compound; symmetry; system; functional; remark; calculated smallest direct gap [eV]
Na2CN2; C2/m; -; sX-LDA; -; 3.635
monoclinic K2CaBr4; C2/m, No. 12; (100) surface, 18.3 Å film; HSE; -; 5.315
orthorhombic CaPb2Te3; Immm, No. 71; -; HSE12; -; 2.047
monoclinic Zn3Se2Te; Cc, No. 9; (010) surface, 18.4 Å film; HSE12; -; 2.743
hexagonal RuO3; P6322, No. 182; (11-20) surface, 7.1 Å film; HSE12; doubtful; 0.430
InGeTe3; P-31m; sheet, 1 layer; rVV10; -; 0.703
rhombohedral In4AlN3P2; R3m, No. 160; (11-20) surface, 3.7 Å film; r²SCAN+rVV10; -; 1.770
trigonal CdGa2HfO6; P-3m1, No. 164; -; GGA-PBEsol; -; 1.128
α-Rb2Te; Pnma, No. 62; (110) surface, 9.4 Å film; HSE; -; 2.231
orthorhombic In3GaSe3S; Pmc21, No. 26; freestanding sheet, 1 layer; rVV10; -; 1.457
orthorhombic Ag3GeS4; Pmn21, No. 31; (110) surface, 10.2 Å film; r²SCAN; doubtful: the gap is so narrow that the bands may be crossed or inverted; 0.035
triclinic BaI4; P-1, No. 2; (010) surface, 15.7 Å film; GGA-PBEsol; -; 1.645